HfNb6C2N5 [Imm2, no. 44], at 8 GPa by DFT-PBEsol -> computed band gap 0.00 eV
Zr5N4 [I4/m, no. 87] by MACE-MPA-0 (machine-learned potential) (remark: without LO-TO splitting) -> highest zone-center phonon 478 cm⁻¹
Fe5In [P-3m1] by DFT (LDA) -> density of states within about 0.2 eV of the Fermi level 0.696 states/eV per atom, spin polarisation near the Fermi level -15.61 %, largest spin moment on one atom 2.287 μB
CoAgSb6 [R-3] by PET-OMat-S (machine-learned potential) (remark: without LO-TO splitting) -> highest zone-center phonon 207 cm⁻¹